Calculated properties

Q: What does r²SCAN+U give for β-manganese tetraborate (at 300 K)?
A: The wavenumber below which modes carry 50% of the heat in a polycrystal with 100 nm grains is 138 1/cm and the wavenumber below which modes carry 90% of the heat in a polycrystal with 100 nm grains is 431 1/cm.

Task: estimate the HSE06 with spin–orbit coupling result for conduction electrons in Hg(NO3)(OH) (mercury(II) hydroxide nitrate) (P21/c).
Answer: maximum power factor divided by relaxation time at 300 K 3.5 ×10¹⁰ W/(m K² s), maximum power factor divided by relaxation time at 600 K 9.6 ×10¹⁰ W/(m K² s) and maximum power factor divided by relaxation time at 900 K 17 ×10¹⁰ W/(m K² s)